Task: estimate the r²SCAN+rVV10 result for the etch step (*Si)SiF3 + HF(g) + HF(g) → *SiH + HF(g) + SiF4(g) (HF breaking the last Si-Si back bond, with a second HF as the proton's relay; once the site has reacted with 2 HF) on Si(110) surface with each topmost Si atom bonded to one H atom (1.25 nm² cell) (remark: may include the relief of strain in an etched pit).
Answer: zero-point vibrational energy (ZPVE) correction to the reaction energy, with reactants and products at infinite separation 0.02 eV